First-principles data

r²SCAN+rVV10 gives the B2 AlCo (211) surface [Pm-3m] a surface formation energy of 2.99 J/m^2.
r²SCAN+rVV10 gives the CuNb2Si2 (110) surface [Immm] an electron work function of 4.52 eV.